Hg2Sb4O5Br4 (C2/c) was studied in HSE06, where its theoretical direct gap Eg^dir equals 3.10 eV.
Within a symmetry test for piezoelectricity, LiTaO2 (P63/mmc) is found to have a maximum piezoelectric energy-harvesting FOM (e31,f)²/(ε_0ε_r) of 0.0 GPa, a dh of 0.0 pC/N, a max. piezoelectric shear coefficient d_shear of 0.0 pC/N and a k²_max (thickness-shear mode) of 0.0 %.
Within HSE06, Sr2AsI (R-3m) is found to have a theoretical direct gap Eg^dir of 2.27 eV.
Pt2Be2Si (P3m1) was studied in r2SCAN, where its volume per atom equals 13 Å^3/atom.
Within r2SCAN, CdIn3 (Pm-3m) is found to have a volume per atom of 25 Å^3/atom.
Within LDA, LiTlI2 (I4/mcm) is found to have a volume per atom of 30 Å^3/atom.
Within linear response in PBEsol, LaIr3Al2 (P6/mmm) is found to have an electron-phonon coupling constant of 1.31.
Within the Bethe-Salpeter equation (on r2SCAN's bands, from G0W0's gap), K3VO4 (I-42m) (gap: G0W0) is found to have a theoretical first bright exciton energy (based on the G0W0 gap) of 4.25 eV.